HfF4 (100) surface, ligand transfer F* + Hacac → acac* + HF, which hands acac to a top Hf atom (originally bonded to 6 F), lateral cell area of 1.52 nm² by transition-state theory on r2SCAN+rVV10 (remark: this method missed its lab check on barriers; the products lie above the transition state) => log10(k/s⁻¹) from the adsorbed state at 150 °C 6.5, log10(k/s⁻¹) from the adsorbed state at 250 °C 7.7, log10(k/s⁻¹) from the adsorbed state at 350 °C 8.6
α-cristobalite SiO2(101) with 4.9 single silanols per nm², reaction O-H* + MoOCl4 → O-MoCl4(OH)* (addition across a double bond), 1.63 nm² cell by transition-state theory on r2SCAN+rVV10 (remark: not checked against measurements; a higher saddle may lie on the way) => log10(k/s⁻¹) from the adsorbed state at 300 °C 3.0, log10(k/s⁻¹) from the adsorbed state at 400 °C 4.4